DFT results

[r²SCAN+rVV10] NaHgAs in Fddd: rigidity modulus = 8 GPa, E = 23 GPa
[r2SCAN] Ti6CN in P-31c: rigidity modulus = 50 GPa, E = 136 GPa
[r2SCAN] Cs2SiH6 in Fm-3m: rigidity modulus = 9 GPa, E = 22 GPa
[r2SCAN] Mg2SiO4 in P-421m: rigidity modulus = 36 GPa, E = 96 GPa [observed: Mg2SiO4 (Pnma): shear modulus = 81.6 GPa (300 K); Mg2SiO4 (orthorhombic, Pnma): Young's modulus = 201 GPa (293 K, polycrystal average from single-crystal data)]
[r²SCAN+U+rVV10] ZnMn2MoO6 in R3: rigidity modulus = 34 GPa, E = 90 GPa
[r2SCAN] Cr6PdGa4 in Cmc21: rigidity modulus = 65 GPa, E = 159 GPa
[r2SCAN] YVO4 in P21/c: rigidity modulus = 48 GPa, E = 126 GPa [observed: YVO4 (I41/amd): Young's modulus = 133 GPa]
[r²SCAN+rVV10] SrBC2 in P21/c: rigidity modulus = 49 GPa, E = 126 GPa
[r²SCAN+U] V2(SO4)3 in R-3: rigidity modulus = 36 GPa, E = 88 GPa
[r²SCAN+U+rVV10] CoCrF7 in C2/m: rigidity modulus = 30 GPa, E = 73 GPa
[r²SCAN+rVV10] AgZn2InSe4 in P3m1: rigidity modulus = 19 GPa, E = 52 GPa
[r²SCAN+U] K2Mn2O3 in P21/c: rigidity modulus = 25 GPa, E = 66 GPa
[r²SCAN+U] Li2Mn3Rh2O10 in I41: rigidity modulus = 64 GPa, E = 166 GPa
[r²SCAN+U+rVV10] Cu6Si8CO22F4 in P-1: rigidity modulus = 24 GPa, E = 61 GPa
[r2SCAN] Ti3FeC4 in Cmmm: rigidity modulus = 191 GPa, E = 462 GPa
[r²SCAN+rVV10] orthorhombic BaSi2: rigidity modulus = 22 GPa, E = 55 GPa
[r²SCAN+U] Cu6B12O25 in P1: rigidity modulus = 106 GPa, E = 265 GPa
[r2SCAN] Be4SiO3N2 in I-4m2: rigidity modulus = 174 GPa, E = 416 GPa
[r2SCAN] MnAu4 in I4/m: rigidity modulus = 32 GPa, E = 90 GPa
[r2SCAN] MnCr2VTe6 in R-3: rigidity modulus = 23 GPa, E = 58 GPa
[r2SCAN] LiVMo2N4 in Pnnm: rigidity modulus = 183 GPa, E = 446 GPa
[r²SCAN+rVV10] Mo(NH3)4O(OH)·2H2O in Cm: rigidity modulus = 12 GPa, E = 31 GPa
[r2SCAN] CaMnSiO5 in C2/c: rigidity modulus = 73 GPa, E = 189 GPa
[r2SCAN] W2Re3C5 in P-6m2: rigidity modulus = 284 GPa, E = 696 GPa
[r²SCAN+U] NiAs2O6 in P42/mnm: rigidity modulus = 113 GPa, E = 289 GPa
[r2SCAN] rutile VO2 in P42/mnm: rigidity modulus = 120 GPa, E = 310 GPa
[r²SCAN+U] Fe2GeO5 in Pbam: rigidity modulus = 53 GPa, E = 141 GPa
[r2SCAN] K4CaAl2H12 in R-3m: rigidity modulus = 19 GPa, E = 46 GPa
[r2SCAN] BiNbO4 in P3: rigidity modulus = 11 GPa, E = 27 GPa
[r2SCAN] Hf3Ti4Fe16Cu in P-43m: rigidity modulus = 85 GPa, E = 215 GPa
[r²SCAN+rVV10] Bi2Se3 in P63/m: rigidity modulus = 13 GPa, E = 33 GPa [observed: Bi2Se3 (R-3m): Young's modulus = 110.2 GPa (Se-deficient, Bi-rich, c-axis-oriented film on InP(111), nanoindentation)]
[r2SCAN] In2SnTe in Pmma: rigidity modulus = 14 GPa, E = 38 GPa